Simulation summary

MnP-type NiSi(001) surface in Pnma, no. 62, 11.0 Å film
functional: PBEsol
nearest-neighbor distance averaged over all atoms: 2.258 angstrom
film thickness (nucleus to nucleus): 9.565 angstrom
minimum interatomic distance: 2.222 angstrom

PdAu, (110) surface slab, about 10 Å thick ({100} on the underlying cubic axes), with Cu for the outermost Au
functional: PBEsol
nearest-neighbor distance averaged over all atoms: 2.669 angstrom
thickness between the outermost atoms: 7.752 angstrom
nearest-neighbor distance between a substituted site and the rest of the film: 2.601 angstrom

HfTe2 in Fd-3m, (001) surface, 11.3 Å film
functional: r2SCAN
nearest-neighbor distance averaged over all atoms: 2.817 angstrom
film thickness (nucleus to nucleus): 9.101 angstrom
minimum interatomic distance: 2.756 angstrom

In2AlN3 in Imm2, (010) surface, 5.1 Å film
functional: PBEsol
nearest-neighbor distance averaged over all atoms: 1.965 angstrom
film thickness (nucleus to nucleus): 3.231 angstrom
minimum interatomic distance: 1.913 angstrom

zinc-blende ZnS in F-43m, (110) surface, 9.5 Å film
functional: r2SCAN
nearest-neighbor distance averaged over all atoms: 2.288 angstrom
film thickness (nucleus to nucleus): 7.889 angstrom
minimum interatomic distance: 2.251 angstrom

GaNaTe2 in #140, (101) facet, d_slab = 10.4 Å
functional: PBEsol
nearest-neighbor distance averaged over all atoms: 2.744 angstrom
film thickness (nucleus to nucleus): 8.996 angstrom
minimum interatomic distance: 2.468 angstrom

Co<sub>2</sub>Pd(100) surface in Immm, no. 71, 3.9 Å film
functional: PBEsol
nearest-neighbor distance averaged over all atoms: 2.377 angstrom
film thickness (nucleus to nucleus): 2.655 angstrom
minimum interatomic distance: 2.259 angstrom

In<sub>2</sub>Bi(11-20) surface in P6<sub>3</sub>/mmc, no. 194, 10.8 Å film
functional: PBEsol
nearest-neighbor distance averaged over all atoms: 3.174 angstrom
film thickness (nucleus to nucleus): 8.281 angstrom
minimum interatomic distance: 3.072 angstrom

ScCd<sub>3</sub>(0001) surface in P6<sub>3</sub>/mmc, no. 194, 12.0 Å film
functional: r2SCAN
nearest-neighbor distance averaged over all atoms: 3.025 angstrom
film thickness (nucleus to nucleus): 9.953 angstrom
minimum interatomic distance: 3.011 angstrom

rock salt NbC(001) surface, 6.7 Å film
functional: PBE
nearest-neighbor distance averaged over all atoms: 2.170 angstrom
film thickness (nucleus to nucleus): 4.622 angstrom
minimum interatomic distance: 2.091 angstrom

Ag<sub>2</sub>In<sub>3</sub>(0001) surface in P-3m1, no. 164, 11.7 Å film
functional: PBEsol
nearest-neighbor distance averaged over all atoms: 2.861 angstrom
film thickness (nucleus to nucleus): 9.991 angstrom
minimum interatomic distance: 2.843 angstrom

IrO<sub>2</sub>, (100) surface slab, about 11 Å thick, with Se for the outermost O
functional: PBEsol
nearest-neighbor distance averaged over all atoms: 2.010 angstrom
thickness between the outermost atoms: 12.08 angstrom
nearest-neighbor distance between a substituted site and the rest of the film: 2.301 angstrom

LiScO2 in P41212, (001) surface, 9.9 Å film
functional: r2SCAN
nearest-neighbor distance averaged over all atoms: 1.929 angstrom
film thickness (nucleus to nucleus): 8.317 angstrom
minimum interatomic distance: 1.851 angstrom

zinc blende GaSb(110) surface in F-43m, no. 216, 10.8 Å film
functional: PBEsol
nearest-neighbor distance averaged over all atoms: 2.635 angstrom
film thickness (nucleus to nucleus): 9.167 angstrom
minimum interatomic distance: 2.617 angstrom

B2 PdAl(110) surface, 8.7 Å film
functional: PBE
nearest-neighbor distance averaged over all atoms: 2.605 angstrom
film thickness (nucleus to nucleus): 6.575 angstrom
minimum interatomic distance: 2.551 angstrom

CdS(10-10) surface in P6<sub>3</sub>mc, no. 186, 3.6 Å film
functional: PBE
nearest-neighbor distance averaged over all atoms: 2.467 angstrom
film thickness (nucleus to nucleus): 2.321 angstrom
minimum interatomic distance: 2.466 angstrom